First-principles data

| Crystal | Space group | System | Method | Remark | Result |
|---|---|---|---|---|---|
| amorphous Al2O3 surface bearing 7.2 OH groups per nm² | - | reaction O-H* + HfI4 → O-HfI3* + HI, 1.11 nm² cell | rev-vdW-DF2//r2SCAN+rVV10 | r2SCAN+rVV10 missed its lab check on barriers; a higher saddle may lie on the way; a lower path may exist; one patch of a glass that a learned potential made; other bonds change too; the slab has a lower form | transition-state energy relative to the separated reactants -1.18 eV |
| amorphous InGaZnO4 bearing 6.9 OH groups per square nanometer | - | surface O atom (bonded to H and Ga, and to Hf of the adsorbate; 0.9 Å below the adsorbate-free surface's top heavy atom) beside intact adsorbed Hf(NMe2)4, coverage 0.86 per nm² | PBEsol ΔSCF on r2SCAN+rVV10 geometries | its lab check passed, but had no case like this; one small patch, and a learned potential made the glass; the surface is metastable, as it has a lower form | O 1s core-electron binding energy (CEBE) from the adsorbate-free substrate's vacuum level on a scale anchored to one measured line 536.24 eV; O 1s binding energy shift relative to the substrate peak 1.59 eV |
| Si(111) with a full monolayer of H in on-top sites | - | band of the antisymmetric deformation of CH3 bonded to Si (6 modes per cell) at the reacting site after the step Si-H* + SiMe3(NMe2) → Si-SiMe3* + HNMe2, 1.2 nm² cell | DFT (PBEsol) | not checked against measurements; the product may have lower forms | infrared intensity I_⊥ (per cell, field perpendicular to the surface plane) 5.1 km/mol |
| RhAl | Pm-3m, no. 221 | randomly distributed N interstitials, 6.1 per 100 lattice sites | DFT (PBEsol) | a cell changed shape, which a film might not allow; not fully relaxed | root mean square deviation (RMSD) of atomic positions from the lattice sites 0.16 Å; largest principal strain against the perfect crystal at equal volume (in any cell, uncertain by up to 2 points) 3.4 %; average CN (interstitial–Al) 2.4; average CN (interstitial–Rh) 2.7 |
| reaction of the silicon oxynitride model cluster Si(OSiH3)2(NH2)-NHSiH3 with HF and H3O⁺ in water to break the Si–N bond | - | 3 further explicit waters, etchant at 1 mol/L, its parts already together, associative path | r2SCAN-D4/SMD//B3LYP-D4 | this method missed its lab check; probably overstates the barrier, as another protonated group would leave first; another path, with a much lower barrier, may be taken instead; ωB97M-V's Si-N barriers are far below those from measured etch rates | Gibbs free energy of activation ΔG‡ at 25 °C for the greatest climb from the reactants or any previously reached minimum 28.9 kJ mol⁻¹; common logarithm of the transition-state theory (TST) rate per bond per second with 1 molar pre-associated etchant at 25 °C 7.7 |
| wurtzite GaN | P63mc | As on N's site, net spin 1 μB at charge +1 and 0 μB at charge 0 | HSE06 hybrid DFT | - | mass-weighted displacement ΔQ between charge states +1 and 0 1.39 amu^½ Å; maximum atomic displacement between charge states +1 and 0 0.08 Å |
| Al2Lu | Fd-3m, no. 227 | stoichiometric crystal | r2SCAN + transition-state theory with r2SCAN vibrations | this method missed its lab check on diffusion in compounds; a lower path may exist | diffusion activation energy Q at 300 °C for net transport of entire formula units (not tracer diffusion) 2.83 eV; common logarithm of the net-transport formula-unit diffusivity (not a tracer diffusivity) in cm²/s at 100 °C -39.7; common logarithm of the net-transport formula-unit diffusivity (not a tracer diffusivity) in cm²/s at 300 °C -26.3; common logarithm of the net-transport formula-unit diffusivity (not a tracer diffusivity) in cm²/s at 400 °C -22.6; D_0 for net transport of whole formula units (not tracer) 0.04 cm²/s; V_a of D_f.u. (net-transport diffusivity of whole formula units, not tracer) 1.42 atomic volumes |
| second saddle point on the path by which HF and H3O⁺ together cleave the Ge–O bond of the GeO2 model compound Ge(OH)F2-OGe(OH)3 in water | - | 3 further explicit waters, etchant at 1 mol/L, its parts already together, associative path; at this point: Ge-O forms | ωB97M-V/SMD//B3LYP-D4 | - | Ge-O WBO (bond to leaving group) 0.63; partial charge on the central Ge from IAO population analysis 1.86 e; charge of the departing O atom in the intrinsic atomic orbital basis -0.89 e; forming-bond Ge–O Wiberg index 0.05 |
| α-quartz SiO2 | P3_221, no. 154 | Zr interstitial (Zr_i), in the lowest form on its migration path | HSE06 hybrid DFT | not checked against measurements | relaxation volume in charge state +2 with the Fermi level at the valence band maximum 8.3 Å³; relaxation volume in charge state +2 with the Fermi level at the conduction band minimum 41.9 Å³ |
| two H sitting in one O vacancy of amorphous Ga-Zn oxide having Ga:Zn = 2:1 | - | mean over sites | HISS | a learned potential made the glass; not checked against measurements | reaction energy of H2 gas with the vacancy to fill it, per H atom, charge 0 empty and 0 filled, Fermi level at the conduction band edge (CBM), negative if favorable 0.01 eV; reaction energy of H2 gas with the vacancy to fill it, per H atom, charge +2 empty and 0 filled, Fermi level at the conduction band edge (CBM), negative if favorable -0.85 eV |
| Co_W with an adjacent S vacancy in freestanding single-layer 2H-WS2 | - | - | r2SCAN+rVV10 | such values missed their lab check | (+1/0) charge transition level above the VBM 0.28 eV; donor ionization energy (+1/0) 1.69 eV; Fermi-level position of the +1/0 charge-state transition, with the vacuum level as zero -5.67 eV; acceptor ionization energy (0/-1) 1.34 eV; (0/-1) charge transition level below the CBM 0.63 eV; Fermi-level position of the 0/-1 charge-state transition, with the vacuum level as zero -4.61 eV |
| W_Ga with added H near the a-Al2O3/a-InGaZnO4 interface | - | 0.5 Å into the amorphous InGaZnO4 from interface 1 | TASK | one site in one model; shallow levels aren't counted; the passivant doesn't stay bonded at the defect; includes a wider rearrangement of the stack | thermodynamically stable charge state with E_F at the valence band maximum of amorphous InGaZnO4 4 e; equilibrium defect charge in the n-type limit, E_F = E_C of amorphous InGaZnO4 2 e |
| Tl-doped Ge (Fd-3m, 3.12 at.% substitutional Tl, 1.4×10²¹ cm⁻³) | - | periodic array of neutral dopants, at the undoped r2SCAN lattice, no spin-orbit coupling, conduction band edge taken at L | LAK on r2SCAN geometries | not checked against measurements | doping-induced shift of the lowest level of the split conduction band edge 0.045 eV; unfolding weight of the lowest-energy CBM sublevel 71 %; doping-induced shift of the second-lowest level of the split conduction band edge 0.267 eV; spectral weight of the second-lowest level of the split conduction band edge 21 % |
| Nb2N | P-31m | Ag migration by the vacancy mechanism, on Nb's site, paired with a vacancy of Nb | optB86b-vdW on r2SCAN geometries | not checked against measurements | solute–vacancy binding energy (positive = attractive) 0.35 eV |
| dissociative electron attachment to gas-phase AsH2(OH) forming OH⁻ and AsH2 | - | - | B2GP-PLYP-D3(BJ)//ωB97X-D3(BJ) | not checked against measurements | 0 K thermochemical threshold energy 1.49 eV |
| the product complex of the gas-phase ligand exchange TaCl5 + Al(C2H5)3 → Ta(C2H5)Cl4 + Al(C2H5)2Cl | - | singlet | PBE0-D3(BJ)//ωB97X-D3(BJ) | not checked against measurements | relative enthalpy at 298 K (vs. separated reactants) -125.3 kJ mol⁻¹ |